DFT results

DFT (PBEsol) predicts that SnPbTi2O6 (space group P4mm) has an elastic constant C13 of 62.70 GPa, an elastic constant C33 of 50.91 GPa, an elastic constant C44 of 15.84 GPa, a Poisson's ratio (Hill average) of 0.315, a longitudinal speed of sound in a polycrystal of 4.198 km/s and a transverse speed of sound in a polycrystal of 2.182 km/s.
HSE06 hybrid DFT gives orthorhombic InSbO3 (space group Pna21, #33) a computed band gap of 3.31 eV.
HSE06 hybrid DFT predicts that CdGa2SnAs4 (space group I-42m) has a computed smallest direct gap of 0.579 eV.
DFT (PBEsol) predicts that cubic zirconium rhodium arsenide (ZrRhAs) (space group F-43m, #216) has a static dielectric constant of 22.7.
HSE06 hybrid DFT gives tetragonal CdAgNaGeSe4 (space group I-4, #82) (+0.5% strain applied along the [100] axis) a computed band gap of 1.83 eV.
PET-OMAD-S (machine-learned potential) gives trigonal titanium tin carbide (TiSn3C4) (space group P3m1, #156) a volume of 15.2 Å³ per atom.
EAM (force field) gives monoclinic Co-Pt-Cu compound CoPtCu10 (space group C2/m, #12) a transverse speed of sound in a polycrystal of 2.321 km/s and an elastic Debye temperature of 340.8 K.
r2SCAN meta-GGA gives fluorite-type CoSi2 (space group Fm-3m) a lowest optical phonon at the zone centre (negative if imaginary) of 339.6 cm⁻¹.
BLYP gives rhombohedral cesium potassium indium chloride (Cs2KInCl6) (space group R-3, #148) (remark: doubtful: the cell and its end members may not have kept one structure) an energy of mixing from K3InCl6 and Cs3InCl6 in the R-3 structure of -13.78 meV/atom.
r²SCAN-L gives monoclinic Ga4InAlP2Sb4 (space group Cm, #8) (remark: doubtful: it includes the strain energy of another functional's geometry) an energy of mixing from InGa2PSb2 and AlGa2PSb2 in the P3m1 structure of 1.469 meV/atom.
PET-OMAD-S (machine-learned potential) predicts that orthorhombic magnesium mercury sulfide (MgHg2S3) (space group Cmc21, #36) has a bulk modulus of 57 GPa.
B3LYP+SOC gives chalcopyrite CdSiAs2 ([110], [001] shear strain component = +1.5%) a lowest optical phonon at the zone centre (negative if imaginary) of 56.35 cm⁻¹.
HSE06 hybrid DFT predicts that cubic Cu3SbS4 (space group P-43m, #215) (-1.2% strain applied along the [111] axis) has an energy relative to the unstrained cell of 0.943 meV/atom and a uniaxial stress, positive in tension of -1.267 GPa.
HSE06 hybrid DFT predicts that rhombohedral ZnSiN2 (space group R3m, #160) (at 2.5 gigapascals) has a computed smallest direct gap of 2.104 eV.
HSE06 hybrid DFT gives CaGa2B2O7 (space group R32) a density of 3.137 g/cm³, a mean distance to the nearest neighbour of 1.548 Å, a lattice constant a of 4.855 Å, a lattice constant c of 24.36 Å and a mean distance from the Ca site to its 6 nearest neighbours of 2.382 Å.
HSE06 hybrid DFT predicts that ScIrPtSn (space group I-4m2) has a density of states within about 0.2 eV of the Fermi level of 0.084 states/eV per atom.